transition state of the gas-phase ligand exchange RhCl3 + SiH3N(CH3)2 → Rh(N(CH3)2)Cl2 + SiH3Cl, reaction path with spin multiplicity 1 | ωB97X-D3(BJ) | Si···Cl separation in the nascent bond: 2.32 Å | Mayer bond order of the forming Si-Cl bond: 0.65
the gas-phase abstraction GeCl2 + SiCl3 → GeCl + SiCl4 | ωB97X-D3(BJ) | Si–Cl internuclear separation for the new bond in the second-listed product: 2.02 Å | second-product Mayer bond order for the newly created Si–Cl bond: 1.25 | partial atomic charge of silicon in the second product (Hirshfeld method): 0.34 e
the reactant complex of the gas-phase reaction HfCl4 + Si(OH)3(Si(OH)3) → Hf(Si(OH)3)Cl3 + SiCl(OH)3, singlet; second reactant: a molecular model of an oxygen vacancy, which is an Si-Si bond; surface modeled: silica | ωB97X-D3(BJ) | Si–Cl distance (bond formed in the reaction): 3.15 Å | Mayer bond order of the Si–Cl bond formed in the reaction: 0.09
transition state for the gas-phase ligand-exchange reaction PtCl2(CO)2 + SiF4 → PtClF(CO)2 + SiClF3, reaction path with spin multiplicity 1 | ωB97X-D3(BJ) | Si···Cl separation in the nascent bond: 2.17 Å | Mayer bond order of the forming Si-Cl bond: 0.86